- orthorhombic TiS5 [Cmcm, no. 63]: MS-PBEl (remark: doubtful: it includes the strain energy of another functional's geometry) enthalpy of formation -0.49 eV/atom
- monoclinic Cd5S2SeTe2 [Cm, no. 8]: HISS+SOC calculated direct gap Eg,dir 1.495 eV
- monoclinic HfRh6Al5 [C2/m, no. 12], Hf_Al^0 (site 2 of 3), simulation box of 36 atoms: optB86b-vdW DOS within ~0.4 eV of EF 0.440 states/eV per atom
- monoclinic Zr5NO2 [C2/c, no. 15], (100) surface plane, film thickness 10.1 Å: r2SCAN+rVV10 DOS within ~0.2 eV of EF 0.828 states/eV per atom
- hexagonal Ba2CuZn [P63/mmc, no. 194]: WC DOS within ~0.2 eV of EF 0.755 states/eV per atom, shear modulus (VRH average) 5.82 GPa, Young's modulus (Voigt–Reuss–Hill average) 16.09 GPa, stiffness matrix element C44 2.03 GPa, transverse elastic wave velocity in the polycrystal 1.093 km/s, θD from elastic constants 113.0 K
- monoclinic Ca2Pd3Sb2 [C2/m, no. 12], (100) surface plane, film thickness 5.0 Å: HISS (remark: doubtful) DOS within ~0.2 eV of EF 0.359 states/eV per atom
- rhombohedral RbGdO2 [R-3m, no. 166], (11-20) surface plane, film thickness 7.0 Å: HSE06 electron affinity (EA) 0.96 eV
- orthorhombic CaTi2O4 [Cmcm, no. 63], Ag_Ca, 1 out of 6: MS-B86bl DOS within ~0.4 eV of EF 0.382 states/eV per atom